First-principles data

adsorbate-free Ru(0001), O atom (bonded to 2 H, and to Ru of the surface) of intact adsorbed H2O, adsorption density 0.99 nm⁻²; RPBE ΔSCF on r²SCAN+rVV10 geometries; Fermi-referenced O 1s XPS binding energy calibrated to a single measured peak 533.14 eV
amorphous SiO₂ surface at a coverage of 4.1 OH per nm², surface O atom (bonded to Si, and to Zr of the adsorbate; 0.4 Å below the adsorbate-free surface's top heavy atom) beside reacted Zr(NEtMe)4 (turned into C12H34N4Zr (with H2 from the slab, on O)), adsorption density 0.69 nm⁻²; PBEsol ΔSCF on r²SCAN+rVV10 geometries (remark: its lab check passed, but had no case like this; one small patch, and a learned potential made the glass; the surface is metastable, as it has a lower form; other products may be lower); O 1s XPS peak position on a binding-energy scale zeroed at the adsorbate-free surface's vacuum level and calibrated with one measured line 536.88 eV; O 1s BE shift from the substrate signal -1.28 eV
hydroxylated monoclinic HfO2(-111), with 2.3 terminal OH and 2.3 bridging OH per nm², O atom (bonded to C and Si, and to Hf of the surface; one of 2 alike) of intact adsorbed SiPh(OMe)3, coverage 0.76 per nm²; HSE06 ΔSCF on r²SCAN+rVV10 geometries (remark: its lab check passed, but had no case like this); O 1s XPS peak position on a binding-energy scale zeroed at the adsorbate-free surface's vacuum level and calibrated with one measured line 537.60 eV; O 1s BE shift from the substrate signal 2.41 eV
amorphous InGaZnO₄ surface at a coverage of 6.9 OH per nm², O atom (bonded to C) of intact adsorbed CO, adsorption density 0.86 nm⁻²; PBEsol ΔSCF on r²SCAN+rVV10 geometries (remark: its lab check passed, but had no case like this; one small patch, and a learned potential made the glass; the surface is metastable, as it has a lower form; at best metastable, as a reacted form is lower; a bond of the surface opens); O 1s XPS peak position on a binding-energy scale zeroed at the adsorbate-free surface's vacuum level and calibrated with one measured line 536.34 eV; O 1s BE shift from the substrate signal 1.70 eV
hydroxylated α-Al₂O₃(0001) termination with 15.3 μ-OH/nm², surface O atom (bonded to 2 Al, and to Hf of the adsorbate; accepting an H bond from O; 0.1 Å above the adsorbate-free surface's top heavy atom) beside the adsorbed product of the step O-H* + Hf(MeCp)2Me(OMe) → O-Hf(MeCp)2(OMe)* + CH4, adsorption density 0.73 nm⁻²; r²SCAN ΔSCF on r²SCAN+rVV10 geometries (remark: its lab check passed, but had no case like this; the product may have lower forms); O 1s XPS peak position on a binding-energy scale zeroed at the adsorbate-free surface's vacuum level and calibrated with one measured line 533.50 eV; O 1s BE shift from the substrate signal -0.74 eV; initial-state O 1s chemical shift referenced to the substrate signal -0.46 eV; O 1s final-state shift vs. the substrate line -0.28 eV
Ir(111) with a quarter monolayer of O adsorbed at fcc hollows in a (2×2) pattern, surface O atom (bonded to Ir, and to Hf of the adsorbate; 0.8 Å above the adsorbate-free surface's top heavy atom) beside intact adsorbed HfI4, adsorption density 0.98 nm⁻²; PBEsol ΔSCF on r²SCAN+rVV10 geometries (remark: its lab check passed, but had no case like this; partly dissociated, with a bond stretched by over 18%; at best metastable, as a reacted form is lower; a bond of the surface opens); Fermi-referenced O 1s XPS binding energy calibrated to a single measured peak 529.44 eV
hydrogen-passivated Si₀.₅Ge₀.₅(100)-2×1 surface (one H on each dimer atom), O atom (in O3Ru; bonded to Ru; one of 2 alike) of reacted RuO4 (split into O3Ru (on Ge and Si) and O (on Si)), adsorption density 0.82 nm⁻²; HSE06 ΔSCF on r²SCAN+rVV10 geometries (remark: its lab check passed, but had no case like this; one random arrangement of the alloy; other products may be lower; less sure, as electrons probably drifted into a level that the hole pulls down); O 1s XPS peak position on a binding-energy scale zeroed at the adsorbate-free surface's vacuum level and calibrated with one measured line 535.06 eV
hydroxylated wurtzite ZnO(10-10), with 3.0 terminal OH, 3.0 bridging OH and 3.0 H2O per nm²; r²SCAN ΔSCF on r²SCAN+rVV10 geometries; BE(O 1s) relative to E_vac for interior atoms ~6 Å beneath the surface (single-line experimental calibration) 534.95 eV
Ti₃AlC(001)/m-HfO₂(001)/Ti₃AlC(001) stack, added O atom (bonded to 6 Ti at 2.02 to 2.11 Å; 2.1 Å into the electrode from the electrode's outer plane) at O on C's site (2.1 Å into the electrode from the electrode's outer plane) in a stack; PBEsol ΔSCF on r²SCAN geometries (remark: atoms' shifts narrowly missed their lab check; one small model of the interface; the stack's own moments are left out); XPS binding energy of O 1s with respect to the Fermi level, calibrated to a single experimental line 532.61 eV
bare MgO(100) surface, surface O atom (bonded to 4 Mg, and to C of the adsorbate; 0.3 Å above the adsorbate-free surface's top heavy atom) beside intact adsorbed W(CO)6, adsorption density 0.71 nm⁻²; HSE06 ΔSCF on r²SCAN+rVV10 geometries (remark: its lab check passed, but had no case like this); O 1s XPS peak position on a binding-energy scale zeroed at the adsorbate-free surface's vacuum level and calibrated with one measured line 535.99 eV; O 1s BE shift from the substrate signal 2.29 eV
W(001)/orthorhombic Hf₀.₅Zr₀.₅O₂/W(001) stack with 6.0 extra O atoms per nm², O atom (bonded to 2 W at 2.03 to 2.17 Å and 2 Zr at 2.13 to 2.20 Å; 2.4 Å from the defect's centre; 1.5 Å outside the electrode's outer plane that the polarization points towards) at interstitial H (0.4 Å outside the electrode's outer plane that the polarization points towards) in a stack; LAK ΔSCF on r²SCAN geometries (remark: atoms' shifts narrowly missed their lab check; one small model of the interface; the stack has a lower, rebuilt form; the oxide's binding energies are probably too high); XPS binding energy of O 1s with respect to the Fermi level, calibrated to a single experimental line 530.68 eV